Simulation summary

At the LAK on r²SCAN geometries level, a Zn atom (bonded to 4 O at 1.92 to 2.00 Å) in a-In–Ga–Zn–O with cation ratio In:Ga:Zn = 2:1:3 (defect-free, quenched sample 7) (remark: such values missed their lab check; a learned potential made the glass) shows a QCC C_Q for Zn-67 of -12.8 MHz.

At the HSE06 on r²SCAN geometries level, a Zn atom (bonded to 4 O; 2.29 Å from the defect) at an O vacancy holding two H (charge 0; as two H on metals; the missing O was bonded to 4 Zn; nearest metals Zn at 1.9 Å, Zn at 1.9 Å, Zn at 2.3 Å, Zn at 2.4 Å and Zn at 3.1 Å) in amorphous In-Zn-O with In:Zn = 1:5 (remark: such values missed their lab check; a learned potential made the glass; the sign means little, as η is near 1) shows a QCC C_Q for Zn-67 of -26.9 MHz.

At the DFT (r2SCAN) level, a Zn atom (neighbours O at 1.96, 1.98, 2.12 and 2.23 Å; H at 1.81 Å; nearest metal Zn at 2.68 Å; 1.81 Å from the defect) at an O vacancy with one H 4.2 Å away (charge -1; as H on metal; the missing O was bonded to 2 In and 2 Zn; the metals nearest to the vacant site are In at 1.6 Å, Zn at 2.0 Å, Zn at 2.5 Å, In at 3.1 Å and Zn at 3.3 Å) in amorphous In-Zn oxide (In:Zn = 1:2) (remark: such values missed their lab check; a learned potential made the glass; it may ionize in a larger cell; metals trap two of the electrons, and in HSE06 such forms are almost never as stable as charge +1) shows a QCC C_Q for Zn-67 of -17.7 MHz and an electric-field-gradient (EFG) asymmetry η of 0.39.

According to DFT (r2SCAN), a Zn atom (bonded to 4 O and 1 H; to 4 O without the defect; 1.80 Å from the defect) at an O vacancy holding one H (charge +1; as H on metal; the missing O was bonded to 2 In and 1 Zn; nearest metals Zn at 1.8 Å, In at 2.1 Å, In at 2.6 Å, In at 3.7 Å and Zn at 3.8 Å) in amorphous In-Zn-O with In:Zn = 2:1 (remark: such values missed their lab check; a learned potential made the glass; includes a lasting rearrangement of the glass) has a QCC C_Q for Zn-67 of 19.3 MHz and an electric-field-gradient (EFG) asymmetry η of 0.45.

At the DFT (r2SCAN) level, a Zn atom (bonded to 3 O; to 4 O without the defect; 2.18 Å from the defect) at an O vacancy (charge 0; the missing O was bonded to 1 Ga and 3 Zn; nearest metals Zn at 1.5 Å, Ga at 1.7 Å, Zn at 2.2 Å, Zn at 2.2 Å and Zn at 3.3 Å) in amorphous Ga-Zn-O with Ga:Zn = 1:2 (remark: such values missed their lab check; a learned potential made the glass) shows a QCC C_Q for Zn-67 of 28.8 MHz and an electric-field-gradient (EFG) asymmetry η of 0.48.

According to DFT (r2SCAN), a Zn atom (bonded to 4 O; 2.80 Å from the defect) at interstitial H (charge -1; as a hydroxyl; nearest metals Zn at 2.6 Å, In at 2.7 Å, Ga at 2.8 Å, Zn at 2.8 Å and In at 2.8 Å) in a-In–Ga–Zn–O with cation ratio In:Ga:Zn = 5:1:6 (remark: such values missed their lab check; a learned potential made the glass; it may ionize in a larger cell; metals trap two of the electrons, and in HSE06 such forms are almost never as stable as charge +1) has a QCC C_Q for Zn-67 of 44.9 MHz and an electric-field-gradient (EFG) asymmetry η of 0.53.

At the DFT (r2SCAN) level, a Zn atom (bonded to 5 O; to 6 O without the defect; 3.00 Å from the defect) at interstitial H (charge -1; as H on metal; nearest metals Ga at 1.7 Å, Zn at 1.8 Å, Ga at 2.2 Å, Zn at 3.0 Å and Ga at 3.1 Å) in amorphous Ga-Zn oxide (Ga:Zn = 2:1) (remark: such values missed their lab check; a learned potential made the glass; usually not the lowest form at this charge) shows a QCC C_Q for Zn-67 of 19.5 MHz and an electric-field-gradient (EFG) asymmetry η of 0.56.

According to HSE06 on r²SCAN geometries, a Zn atom (bonded to 3 O and 1 H; to 4 O without the defect; 1.93 Å from the defect) at an O vacancy holding one H (charge +1; as H on metal; the missing O was bonded to 1 Ga and 3 Zn; nearest metals Ga at 1.8 Å, Zn at 2.0 Å, Zn at 2.5 Å, Zn at 2.7 Å and Ga at 3.2 Å) in amorphous Ga-Zn oxide (Ga:Zn = 1:5) (remark: such values missed their lab check; a learned potential made the glass) has a QCC C_Q for Zn-67 of -40.1 MHz.

At the HSE06 on r²SCAN geometries level, a Zn atom (bonded to 4 O; 3.69 Å from the defect) at an O vacancy holding one H (charge +1; as H on metal; the missing O was bonded to 1 In and 3 Zn; nearest metals Zn at 1.7 Å, Zn at 2.2 Å, In at 2.2 Å, Zn at 2.5 Å and Zn at 3.2 Å) in amorphous In-Zn oxide (In:Zn = 1:3) (remark: such values missed their lab check; a learned potential made the glass) shows a QCC C_Q for Zn-67 of 18.0 MHz.

According to DFT (r2SCAN), a Zn atom (neighbours O at 2.06, 2.07, 2.09 and 2.29 Å; H at 1.74 Å; nearest metal Zn at 2.78 Å; 1.74 Å from the defect) at an O vacancy with one H 2.3 Å away (charge -1; as H on metal; the missing O was bonded to 1 In and 3 Zn; the metals nearest to the vacant site are In at 1.9 Å, Zn at 2.0 Å, Zn at 2.2 Å, Zn at 2.2 Å and In at 3.0 Å) in amorphous In-Zn-O with In:Zn = 1:1 (remark: such values missed their lab check; a learned potential made the glass; it may ionize in a larger cell; metals trap two of the electrons, and in HSE06 such forms are almost never as stable as charge +1) has a QCC C_Q for Zn-67 of -8.2 MHz and an electric-field-gradient (EFG) asymmetry η of 0.43.

According to LAK on r²SCAN geometries, a Zn atom (bonded to 4 O; 2.81 Å from the defect) at an O vacancy holding one H (charge +1; as H on metal; the missing O was bonded to 4 Zn; nearest metals Zn at 1.8 Å, Zn at 2.1 Å, Zn at 2.7 Å, Zn at 2.8 Å and Ga at 3.5 Å) in a-In–Ga–Zn–O with cation ratio In:Ga:Zn = 1:3:6 (remark: such values missed their lab check; a learned potential made the glass) has a QCC C_Q for Zn-67 of 39.8 MHz.

At the DFT (r2SCAN) level, a Zn atom (bonded to 4 O; 3.87 Å from the defect) at an O vacancy holding one H (charge -1; as H on metal; the missing O was bonded to 1 Ga and 3 Zn; nearest metals Zn at 1.7 Å, Ga at 1.7 Å, Zn at 1.8 Å, Zn at 2.1 Å and Zn at 3.7 Å) in amorphous Ga-Zn-O with Ga:Zn = 1:1 (remark: such values missed their lab check; a learned potential made the glass; it may ionize in a larger cell; metals trap two of the electrons) shows a QCC C_Q for Zn-67 of 18.9 MHz and an electric-field-gradient (EFG) asymmetry η of 0.34.

At the r²SCAN with semicore states level, a Zn atom (bonded to 4 O at 1.91 to 2.15 Å) in a-In–Ga–Zn–O with cation ratio In:Ga:Zn = 5:1:3 (defect-free, quenched sample 5) (remark: such values missed their lab check; a learned potential made the glass) shows a QCC C_Q for Zn-67 of -33.8 MHz.

According to LAK on r²SCAN geometries, a Zn atom (bonded to 4 O; 2.42 Å from the defect) at interstitial H (charge +1; as a hydroxyl; nearest metals Ga at 2.3 Å, Zn at 2.4 Å, Zn at 2.5 Å, Zn at 2.7 Å and Ga at 2.9 Å) in amorphous In-Ga-Zn oxide (In:Ga:Zn = 1:3:2) (remark: such values missed their lab check; a learned potential made the glass; includes a lasting rearrangement of the glass) has a QCC C_Q for Zn-67 of 15.7 MHz.

According to DFT (r2SCAN), a Zn atom (neighbours O at 1.89, 1.98 and 2.02 Å; H at 1.69 Å; nearest metal In at 2.88 Å; 1.69 Å from the defect) at interstitial H (charge -1; as H on metal; nearest metals Zn at 1.7 Å, In at 2.0 Å, Zn at 2.5 Å, Zn at 3.2 Å and In at 3.3 Å) in amorphous In-Zn-O with In:Zn = 5:1 (remark: such values missed their lab check; a learned potential made the glass; usually not the lowest form at this charge) has a QCC C_Q for Zn-67 of 14.9 MHz and an electric-field-gradient (EFG) asymmetry η of 0.79.

At the HSE06 on r²SCAN geometries level, a Zn atom (bonded to 5 O; to 4 O without the defect; 2.99 Å from the defect) at an O vacancy with one H 4.0 Å away (charge +1; as H on metal; the missing O was bonded to 1 In and 2 Zn; the metals nearest to the vacant site are Zn at 1.8 Å, In at 2.2 Å, Zn at 2.3 Å, In at 2.8 Å and Ga at 3.1 Å) in amorphous InGaZnO4 cooled from the melt at 270 K/ps (remark: such values missed their lab check; a learned potential made the glass; includes a lasting rearrangement of the glass) shows a QCC C_Q for Zn-67 of -29.2 MHz.

According to HSE06 on r²SCAN geometries, a Zn atom (bonded to 4 O; 3.88 Å from the defect) at an O vacancy holding one H (charge +1; as H on metal; the missing O was bonded to 1 In and 2 Ga; nearest metals Ga at 2.1 Å, In at 2.5 Å, Ga at 2.6 Å, Ga at 3.2 Å and Ga at 3.4 Å) in a-In–Ga–Zn–O with cation ratio In:Ga:Zn = 1:4:1 (remark: such values missed their lab check; a learned potential made the glass) has a QCC C_Q for Zn-67 of 29.1 MHz.